Zr40Si10N21 in Amm2, no spin by r2SCAN meta-GGA → mean atomic volume 15.3 Å³/atom
silver bismuth tungsten oxide (AgBiW2O8) in C2/m, (1 1 0) face by HSE06, with the vacuum from r2SCAN+rVV10 → HSE06 depth of the valence band maximum below the vacuum level 7.31 eV, HSE06 electron affinity of the most stable surface 3.45 eV
Li5Mn6O12 in P1 by r2SCAN meta-GGA → mean atomic volume 9.5 Å³/atom
TiWB in Cmcm, (010) surface, sites: 2 by RPA, on RPBE's structures → RPA adsorption energy of CO -2.98 eV
scandium gallium oxide (ScGaO3) in R3c by HSE06 hybrid DFT → calculated band gap 5.72 eV
BiTeSe4 in P2/m by r2SCAN+rVV10 → E_form -0.09 eV atom⁻¹
zirconium tantalum oxide (ZrTaO4) in P2_1/c by HSE06 hybrid DFT → calculated band gap 1.38 eV
(3 1 1) C15 Laves phase BaPd2 surface by r2SCAN meta-GGA → surface energy γ 0.91 J/m2
Ta4CoBe intermetallic in I422, (3 1 0) face, spin-restricted by r2SCAN meta-GGA → surface energy γ 2.92 J/m2
calcium palladium germanide (CaPd3Ge2) in C2/m by r2SCAN meta-GGA → calculated band gap 0.00 eV
chalcopyrite CuBSe2 by r2SCAN+rVV10 → elongation of the Wulff shape 1.21, equilibrium crystal shape (ECS) flatness 1, percentage of total facet area from the dominant form in the equilibrium morphology 50 %, average surface energy γ_avg of the Wulff particle 0.51 J/m2, E_f of a 5 nm nanoparticle -0.119 eV atom⁻¹, degree of sphericity of the equilibrium crystal habit 0.89
zirconium rhodium nitride (Zr4Rh2N) in Fd-3m by DFT (PBEsol) → shear modulus 65 GPa, modulus of elasticity 174 GPa
mercury beryllium sulfide (HgBeS2) in I-42d by HSE06 hybrid DFT → calculated smallest direct gap 2.49 eV, calculated energy gap including spin-orbit interaction 2.49 eV
magnesium silver tin fluoride (Mg16Ag40Sn8F) in Cm, spin-restricted by r2SCAN meta-GGA → calculated density 7.88 g/cm³, cohesive energy 2.74 eV atom⁻¹, total DOS at the Fermi energy 0.271 per eV per atom
Nb2WMo2 intermetallic in Cmcm, (0 1 0) face by r2SCAN meta-GGA → r2SCAN energy change on adsorption of H2O without dissociation -0.65 eV
barium zinc niobium oxide (Ba3ZnNb2O9) in P-3m1, pair: Nb Zn by a learned potential, in random cells that it relaxed and DFT didn't → E_ord (MLIP energies, cells relaxed with the MLIP and not DFT) 41 meV per atom
YAg8Ga7O16 in P1 by r2SCANh → calculated energy gap including spin-orbit interaction 1.50 eV, calculated density 6.30 g/cm³, E_hull (compound itself excluded from the hull) 104 meV per atom
Ag2SiSeS2 in Cmc2_1 by r2SCAN+rVV10 → magnetic moment per atom 0.00 μB/atom
Mg5In3 intermetallic in Fmmm by r2SCAN+rVV10 → calculated density 4.34 g/cm³, E_hull (compound itself excluded from the hull) 9 meV per atom, cohesive energy 2.25 eV atom⁻¹, total DOS at the Fermi energy 0.35 per eV per atom
Sr5La6Nb4O24 in C2/c by HSE06 hybrid DFT → magnetic moment per atom 0.00 μB/atom
Nb2B3 in Cmcm by r2SCAN meta-GGA → shear modulus 221 GPa, modulus of elasticity 528 GPa
Pb16Zn4HfTi3Nb8O48 in Cm by r2SCAN meta-GGA → calculated band gap 1.62 eV
La6CoIn2 intermetallic in C2/m, (2 0 -1) face by r2SCAN meta-GGA → r2SCAN energy change on adsorption of H2 without dissociation -0.20 eV
ScMn2Ga5 intermetallic in I4/mmm by r2SCAN+rVV10 → calculated density 6.82 g/cm³, E_hull (compound itself excluded from the hull) 7 meV per atom, cohesive energy 3.68 eV atom⁻¹, total DOS at the Fermi energy 0.34 per eV per atom
CuHgInTe3 in I-42d by r2SCAN+rVV10 → shear modulus 18 GPa, modulus of elasticity 48 GPa
La2(CN2)3 in C2/c by r2SCAN meta-GGA → r2SCAN electronic dielectric constant 4.39
orthorhombic WP, He interstitial defect (He_i) by r2SCAN meta-GGA → He binding energy (one added atom) -3.68 eV, excess volume of the cell with one added He atom over the pristine cell 6.5 Å^3, change in total magnetic moment of the cell on adding one He atom 0.00 μB
lithium hafnium nitride (LiHf3N4) in I4/mmm by r2SCAN+rVV10 → bulk modulus B 247 GPa
praseodymium rhodium germanide (PrRh2Ge2) in I4/mmm by r2SCAN meta-GGA → shear modulus 72 GPa, modulus of elasticity 182 GPa
calcium titanium fluoride (CaTiF5) in C2/c by HSE06 hybrid DFT → calculated smallest direct gap 3.33 eV
barium niobium oxide (Ba8Nb7O24) in P-3m1 by r2SCAN meta-GGA → magnetic moment per atom 0.00 μB/atom
terbium cobalt scandium iodide (TbCoSc6I12) in R-3 by r2SCAN+rVV10 (remark: 4f moments left out) → magnetic moment per atom 0.00 μB/atom